Crystal  Space group  Theory  E<sub>f</sub> [eV per atom]
Ru<sub>3</sub>Co<sub>3</sub>Gd<sub>2</sub>B<sub>4</sub>  P6/mmm, hexagonal  r2SCAN  -0.38
OsMn<sub>6</sub>Ge  Fm-3m, cubic  r2SCAN  -0.07